Calculations on Co at an interstitial site (Co_{i}) in zinc-blende TeZn with DD-RSH-CAM yield a d_min(Co–Te), q = +2 of 2.59 Å, a d_min(Co–Zn), q = +1 of 2.74 Å, a d_min(Co–Zn), q = 0 of 2.62 Å and a d_min(Co–Zn), q = -1 of 2.48 Å.
Calculations on dissociative electron attachment to gas-phase SiH(OH)2 forming OH⁻ and SiH(OH) with PBE0-D3(BJ)//ωB97X-D3(BJ) (remark: not checked against measurements) yield a minimum energy thermochemically required for the reaction at 0 K of 2.42 eV.
With BEEF-vdW on rescaled rev-vdW-DF2 geometries, we obtain for H at a subsurface interstitial site of the Ni/Si-terminated NiSi(010) surface (axes b < a < c, 1.7 H atoms/nm², most stable site up to 2.15 Å deep) (remark: the same calculation in rev-vdW-DF2 missed its lab check on pure metals) a reaction energy ΔE for 1/2 H2(g) → absorbed H (ΔE < 0 exothermic) of 0.94 eV and an energy relative to adsorbed H of 1.30 eV.
Calculations on Mo/Si-terminated tetragonal MoSi2(110) with one Si atom 4.5 Å below the surface replaced by O with rev-vdW-DF2 yield a height h of O above the top atoms of the bare surface of -4.26 Å, an O off-centering distance of 0.47 Å, a closest oxygen–molybdenum contact distance of 2.19 Å, a closest oxygen–silicon contact distance of 2.42 Å, an AIM atomic charge q_O of -1.02 e and a maximum host-atom displacement Δr_max of 0.19 Å.
With rev-vdW-DF2//r2SCAN+rVV10, we obtain for the etch step (*O)3Zr(OH) + HCl(g) → (*O)3ZrCl + H2O(g) (HCl replacing OH; Zr in place of the reacting Si atom) on α-cristobalite SiO2(101) surface with 4.9 single silanols/nm² (cell area 1.63 nm²) (remark: r2SCAN+rVV10 missed its lab check on barriers; a higher saddle may lie on the way; the saddle covers only a later part of the step; the saddle covers only part of the step; the saddle may be that of another motion) a reverse barrier height measured from the adsorbed product state of 0.11 eV.
With ωB97M-V//ωB97X-D3(BJ), we obtain for dissociative electron capture by gaseous ClF3 to give ClF2⁻ and atomic fluorine (remark: not checked against measurements) a minimum energy thermochemically required for the reaction at 0 K of -2.63 eV.
Calculations on Re_W substitutional impurity in unsupported Janus monolayer WSSe with 2H structure with r2SCAN+rVV10 (remark: not checked against measurements) yield a formation energy of the neutral defect relative to bulk hcp Re and bulk bcc W of 1.70 eV.
With PBEsol on r2SCAN geometries, we obtain for Co migration by the vacancy mechanism in RuTi [Pm-3m] (on Ru's site, paired with a vacancy of Ru) (remark: the same calculation in r2SCAN missed its lab check; an upper bound) an activation energy for diffusion with a frozen-in vacancy concentration of 4.02 eV.
Calculations on an isolated pair of neutral Xe and W atoms (lowest electronic state found, the interaction energy over the bare nuclei's repulsion) with scalar-relativistic r2SCAN (remark: not checked against measurements) yield a Coulomb screening function at an internuclear distance of 0.9 Å of 0.00779, a Coulomb screening function at an internuclear distance of 1 Å of 0.00558 and a Coulomb screening function at an internuclear distance of 1.1 Å of 0.00403.
Calculations on antipolar Pbca-HfO2 with 3.12% of the host cations replaced by gadolinium and 3.12% by niobium (0 GPa, Hf30GdNbO64 quasirandom supercell, single configuration) with HSE06 on r2SCAN+rVV10 geometries (remark: not checked against measurements; 4f levels left out) yield a calculated band gap (counting any defect levels) of 4.74 eV.
With rev-vdW-DF2, we obtain for the reaction C2H6* → 2 CH3* on Si-terminated NiSi2(111) a stretched C–C distance of the dissociating bond in the transition state of 2.24 Å, an imaginary frequency of the transition state (magnitude, rigid slab) of 758 cm-1, a net charge on the adsorbate at the saddle point (Bader partitioning) of -0.22 e and a ZPE correction to Ea,fwd of -0.13 eV.
Calculations on a regular As-As bond near the Al2O3/As-terminated In0.5Ga0.5As(001) interface (1.2 Å into the In0.5Ga0.5As from interface 1, the upper As-terminated (001) face of In0.5Ga0.5As against Al2O3, total charge 0, reaction: among the atoms of As-As + HF, a step that breaks As-As, Al-O and F-H and forms As-As, As-H, Al-F and Al-F) with r2SCAN+rVV10 (remark: one path at one site in one model; an end point may not be fully relaxed; the path dips below its start; not checked against measurements) yield an initial-state energy, EIS, with the lone neutral site and HF in the gas phase as the energy zero of -0.38 eV.
Calculations on a pair of neutral Tc and Hf atoms in vacuum (lowest electronic state found, head-on collision, vs. center-of-mass energy) with scalar-relativistic ωB97M-V (remark: not checked against measurements) yield an apsis of the collision at 300 eV of 0.930 Å, an apsis of the collision at 1000 eV of 0.705 Å and an apsis of the collision at 3000 eV of 0.521 Å.
With r²SCAN, we obtain for an O atom (bonded to 1 In, 1 Ga and 1 Zn; 2.86 Å from the defect) at an O vacancy holding one H (charge -1; as H on metal; the missing O was bonded to 3 In; nearest metals In at 1.9 Å, In at 1.9 Å, In at 2.0 Å, Zn at 2.9 Å and Ga at 3.5 Å) in amorphous InGaZnO4 cooled from the melt at 3 K/ps (remark: not checked against measurements; a learned potential made the glass; metals trap two of the electrons, and in HSE06 such forms are almost never as stable as charge +1; includes a lasting rearrangement of the glass; without the cell's charged background, about 0.2 eV higher per unit of positive charge; with the core hole its sign may differ) an initial-state ΔBE(O 1s) vs. the O mean in the defect-free film of -0.30 eV and an O 1s binding energy shift in the initial-state approximation, relative to the same atom without the defect of 0.10 eV.
Calculations on Pt adatom on free-standing monolayer black phosphorus with rev-vdW-DF2 (remark: not checked against measurements) yield a neutral-state formation energy with face-centred cubic platinum as the reference phase of 0.92 eV.
With GGA-PBEsol, we obtain for polar orthorhombic (Pca21) Hf0.5Zr0.5O2 with Ba on 6.25% of the cation sites and Ta on 12.5% of the cation sites (0 GPa, Hf13Zr13Ta4Ba2O64 quasirandom supercell, single configuration) (remark: not checked against measurements) an arithmetic mean of the Voigt and Reuss bulk moduli of 180 GPa and a VRH shear modulus of 93 GPa.
With RPBE on r2SCAN geometries, we obtain for a substitutional Ru dopant (Ru_{Nb}) in Nb [#229] (remark: not checked against measurements) a heat of solution of Ru from bulk ruthenium of -0.97 eV.
With r2SCAN + harmonic transition-state theory, we obtain for an O vacancy near the interface of amorphous HfO2 on amorphous InGaZn4O7 (1.0 Å into the amorphous HfO2 from interface 1, total charge +1, reaction: H in the O vacancy → the vacancy + H on a nearby anion) (remark: one path at one site in one model; only H's modes are counted; no tunnelling; not checked against measurements) a forward-rate isotope ratio, H over D, at T = 125 °C of 2.0 and a forward-rate isotope ratio, H over D, at T = 400 °C of 1.7.
Calculations on the reaction Si-H* + SiHCl3 → Si-Cl* + SiH2Cl2 on Si(110):H with one Si–H bond per top-layer atom (surface cell area 1.25 nm², p = 10 Pa) with transition-state theory on r2SCAN+rVV10 (remark: this method missed its lab check on sticking probabilities) yield a log10 of the net rate per site in s⁻¹ at 150 °C, ignoring competing reactions of -20.1, a log10 of the net rate per site in s⁻¹ at 250 °C, ignoring competing reactions of -16.3, a log10 of the net rate per site in s⁻¹ at 350 °C, ignoring competing reactions of -13.6 and a log10 of the net rate per site in s⁻¹ at 450 °C, ignoring competing reactions of -11.7.
With harmonic transition-state theory on RPBE//rev-vdW-DF2, we obtain for decomposition of adsorbed Mo(CO)2(NO) to adsorbed Mo(CO)(NO) and adsorbed CO on the Mo(111) surface (remark: further bonds break past the saddle) a decadic logarithm of the forward rate coefficient in s⁻¹ at 200 °C of 13.0, a decadic logarithm of the forward rate coefficient in s⁻¹ at 300 °C of 13.1, a decadic logarithm of the forward rate coefficient in s⁻¹ at 400 °C of 13.1 and a common logarithm of the rate constant of the back reaction in s⁻¹ per site, at 300 °C and unit coverages of 11.0.
With r2SCAN+rVV10, we obtain for one Xe atom in organosilicate glass (SiCOH) with 25% of the bridging O atoms replaced by CH2 (Si32C16O48H32 supercell) (site of lowest insertion energy in one supercell, nearest atom of the unperturbed glass 3.44 Å from its center, tightest contact Xe–H 3.44 Å, thermal motion neglected) (remark: the glass is a bond-switching model) a net charge on the Xe atom by Bader partitioning of 0.02 e, a maximum atomic displacement of the glass of 0.05 Å and an E_strain (glass) of 0.00 eV.
Calculations on C at an interstitial site (C_{i}) in AlRh [#221] (most stable position, C coordination: 2 Al + 4 Rh, C precursor: CH4, by-product: H2) with PBEsol on rescaled r2SCAN geometries (remark: not checked against measurements) yield an E_sol (no ZPE) of 5.59 eV and a solution energy with zero-point vibrational energy (ZPVE) evaluated at the r2SCAN level of 5.06 eV.
Calculations on diffusion of interstitial H in NZr [#225] with r2SCAN+rVV10 on rescaled r2SCAN geometries (remark: not checked against measurements) yield a classical energy barrier to three-dimensional migration (no ZPE) of 1.36 eV and a 3D diffusion barrier with r2SCAN zero-point correction of 1.34 eV.
Calculations on the gas-phase dissociative ionization e⁻ + Si(OEt)4 → Si(OEt)3 + OEt⁺ (rearranged) + 2 e⁻ with PBE0-D3(BJ)//ωB97X-D3(BJ) (remark: not checked against measurements) yield a minimum energy thermochemically required for the reaction at 0 K of 11.42 eV.